First-principles data

We ran r2SCAN on C on O's site near the interface of amorphous Al2O3 on bixbyite In2O3(001) (6.2 Å into the bixbyite In2O3 from interface 1) (remark: one site in one model; a metastable level in HSE06; includes a wider rearrangement of the stack; the same calculation in HSE06 missed its lab check) and found that its charge-transition level (+3/+2) above the valence band edge of bixbyite In2O3 is 1.56 eV.